Computed values

According to GGA-PBEsol, Cu$_2$Al$_2$S$_3$Te in #5 (+0.75% (100) biaxial strain) (remark: doubtful) has a static dielectric constant ε$_0$ of 10.
According to HISS, Cs$_2$MoBr$_5$ in #123 (remark: not the ground state) has a calculated VBM–CBM gap of 2.4 eV.